Crystal, Symmetry, Functional, Mean distance d_avg of the 4 nearest atoms from the Cd site [Å]
CuAgCdSiSe2Te2, C2, hybrid DFT (HSE06), 2.791
CdN₄H₈Cl₂, C2/m, hybrid DFT (HSE06), 2.395
ordered Hg₀.₄Cd₀.₆Se₀.₆Te₀.₄, Cm, hybrid DFT (HSE06), 2.740
Cd3Se2S, Pm, DFT (r2SCAN), 2.622
ordered Mg₀.₅Cd₀.₂₅Zn₀.₂₅Te, Pm, hybrid DFT (HSE06), 2.830
Cd₄Mg₂SeTe₅, Cm, DFT (r2SCAN), 2.810
Cd2Ge2PAs3, C2, DFT (r2SCAN), 2.630
Be2ZnCd5S8, C2, hybrid DFT (HSE06), 2.540
Hg2Cd2S3Te, Cm, DFT (r2SCAN), 2.636
CdBe₂S₃, Cc, hybrid DFT (HSE06), 2.507
Zn3CdSe4, Cm, hybrid DFT (HSE06), 2.616
BaSr2Cd3O6, C2, hybrid DFT (HSE06), 2.188